First-principles data

ωB97X-D3(BJ) run on gaseous Rh(CO)⁻, singlet, anion of: carbonylrhodium finished: zero-point energy = 0.204 eV
ωB97X-D3(BJ) run on gaseous RhBr2⁻, triplet, anion of: rhodium dibromide finished: zero-point energy = 0.034 eV
ωB97X-D3(BJ) run on gaseous Te(tBu)2, name: bis(tert-butyl)tellurium finished: zero-point energy = 6.666 eV
ωB97X-D3(BJ) run on gaseous SbH2(OiPr)⁺, doublet, cation of: dihydrido(isopropoxo)antimony (remark: the ion is at best metastable) finished: zero-point energy = 3.055 eV
ωB97X-D3(BJ) run on gaseous GaMe3(AsH3)⁺, doublet, cation of: (arsine)trimethylgallium finished: zero-point energy = 3.559 eV
ωB97X-D3(BJ) run on gaseous BOBr, name: bromooxoboron finished: zero-point energy = 0.209 eV
ωB97X-D3(BJ) run on gaseous SnEt2Cl⁺, singlet, cation of: chlorodiethyltin finished: zero-point energy = 3.601 eV
ωB97X-D3(BJ) run on gaseous AlMe2(OtBu)⁺, doublet, cation of: (tert-butoxo)dimethylaluminium finished: zero-point energy = 5.346 eV
ωB97X-D3(BJ) run on gaseous Si(NMe2)(OMe)2⁺, singlet, cation of: (dimethylamido)dimethoxosilicon finished: zero-point energy = 4.667 eV
ωB97X-D3(BJ) run on gaseous SiCl3(NEt2), name: trichloro(diethylamino)silane finished: zero-point energy = 3.997 eV
ωB97X-D3(BJ) run on gaseous GeCl2(NMe3)⁻, doublet, in loosely held pieces, anion of: dichloro(trimethylamine)germanium finished: zero-point energy = 3.359 eV
ωB97X-D3(BJ) run on gaseous TaF3(NH2)⁻, singlet, anion of: amidotrifluorotantalum finished: zero-point energy = 0.831 eV, lowest harmonic wavenumber = 94 cm-1, highest harmonic wavenumber = 3687 cm-1
ωB97X-D3(BJ) run on gaseous PdCp⁺, triplet, cation of: (cyclopentadienyl)palladium finished: zero-point energy = 2.284 eV
ωB97X-D3(BJ) run on gaseous SiF3(OtBu), name: (tert-butoxy)trifluorosilane finished: zero-point energy = 3.736 eV
ωB97X-D3(BJ) run on gaseous C2HF3⁺, doublet, cation of: trifluoroethylene finished: zero-point energy = 0.820 eV, lowest harmonic wavenumber = 234 cm-1, highest harmonic wavenumber = 3214 cm-1
ωB97X-D3(BJ) run on gaseous HOCl⁻, doublet, in loosely held pieces, anion of: hypochlorous acid finished: zero-point energy = 0.280 eV